{"compound": "Fm-3m HgF2(111) on top of R-3m YOF(0001)", "method": "r2SCAN+rVV10 with HSE06 band edges", "valence offset (film less substrate) [eV]": -1.51, "conduction offset (film less substrate) [eV]": -5.69}
{"compound": "AgIr on top of a-ZrO2", "method": "r2SCAN with HSE06 band edges", "remark": "a learned potential made the glass; doubtful", "hole barrier [eV]": 3.79}
{"compound": "Fm-3m TiN(100) grown on F-43m ScNiBi(110)", "method": "r2SCAN+rVV10", "remark": "this method failed a lab check: work of separation", "work of separation [J/m²]": 1.32}
{"compound": "P63/mmc MoTe2(0001) on top of Pnnm FeP2(010)", "method": "r2SCAN+rVV10 with HSE06 band edges", "valence offset (film less substrate) [eV]": 0.753, "conduction offset (film less substrate) [eV]": 0.347}
{"compound": "F-43m GaP(110) on Pm-3m LaAlO3(110), fit 2", "method": "r2SCAN+rVV10", "work of separation [J/m²]": 0.692, "shortest distance across [Å]": 1.70, "interface dipole [eV]": 1.49}
{"compound": "NiAl(110) on MgAl2O4(001) (spinel structure)", "method": "r2SCAN+rVV10 with HSE06 band edges", "electron barrier [eV]": 3.52}
{"compound": "Fm-3m Ag(111) on top of Fm-3m Cs2SnCl6(111)", "method": "r2SCAN+rVV10 with HSE06 band edges", "remark": "this method failed a lab check: a barrier's change between two metals on one substrate", "electron barrier [eV]": 0.398, "hole barrier [eV]": 3.52}
{"compound": "P-6m2 TaN(10-11) on C2/c ZrMo2O8(001)", "method": "r2SCAN+rVV10", "shortest distance across [Å]": 1.91, "interface dipole [eV]": -0.759}
{"compound": "Sr3Mn on top of a-HfO2", "method": "r2SCAN meta-GGA", "remark": "a learned potential made the glass", "work function of the parted electrode [eV]": 2.68}
{"compound": "Fd-3m HfW2(100) grown on Cm AlGa3N4(010) [wurtzite (11-20)]", "method": "r2SCAN+rVV10", "remark": "this method failed a lab check: work of separation", "work of separation [J/m²]": 3.63}
{"compound": "I4/mmm Ba4As2O(110) on P42/mnm SnO2(110)", "method": "r2SCAN+rVV10 with HSE06 band edges", "valence offset (film less substrate) [eV]": 3.42, "conduction offset (film less substrate) [eV]": 1.70}
{"compound": "Pnma SrZnO2(001) on top of Pn-3m Cu2O(111)", "method": "r2SCAN+rVV10 with HSE06 band edges", "valence offset (film less substrate) [eV]": -1.68, "conduction offset (film less substrate) [eV]": 0.219}